formula; space group; case; theory; remark; highest optical phonon frequency at Γ [1/cm]; measured
WMoS2Se2; -; two-dimensional crystal; GFN1-xTB (tight binding); without LO-TO splitting; 399; -
rhombohedral YAlN2; #166; -; LDA; without LO-TO splitting; 634; -
tetragonal Sr2HfRuO6; #87; -; MACE-MPA-0 (machine-learned potential); without LO-TO splitting; 730; -
L10 MnGa; #123; at 6 GPa; r²SCAN; without LO-TO splitting; 278; -
CoCl2; -; sheet, +3.6% biaxial strain in its plane; PET-OMat-S (machine-learned potential); without LO-TO splitting; 229; -
trigonal ordered Ga0.75Al0.25As; #156; -; r²SCAN; without LO-TO splitting; 371; -
tetragonal BiOBr; P4/nmm; +0.75% uniaxial strain along [100]; r²SCAN+D3(BJ); without LO-TO splitting; 471; -
rhombohedral graphite (C); R-3m; -; rev-vdW-DF2; without LO-TO splitting; 1556; C (diamond, Fd-3m): highest zone-centre phonon 1332 cm⁻¹ (single crystal, T2g, Raman)
TiSi2O6; C2; -1.5% biaxial strain in the (001) plane; rigid-ion Morse (force field); without LO-TO splitting; 1035; -
hexagonal Nb5P6; #193; -; PET-OMat-S (machine-learned potential); without LO-TO splitting; 397; -
tetragonal ordered Cd0.5Zn0.5Te; #115; (110) biaxial strain, ε = -2.4%; PET-OMat-S (machine-learned potential); without LO-TO splitting; 166; -
rhombohedral ordered ZnS0.5Te0.5; #160; +2.25% [0001] uniaxial strain; GGA-PBE; without LO-TO splitting; 270; -
CsCl-type TaMo; -; shear strain of +1.8% between the [001] and [110] directions; GGA-PBEsol; without LO-TO splitting; 232; -
orthorhombic BaZrSn2O7; #74; -; SevenNet-l3i5+D3(BJ) (machine-learned potential); without LO-TO splitting; 801; -
orthorhombic ordered Mg0.5Zn0.5Te; #31; -; SevenNet-0+D3(BJ) (machine-learned potential); without LO-TO splitting; 272; -
rhombohedral ordered Ga0.5Al0.5Sb; #160; -2.25% [0001] uniaxial strain; SevenNet-l3i5 (machine-learned potential); without LO-TO splitting; 271; -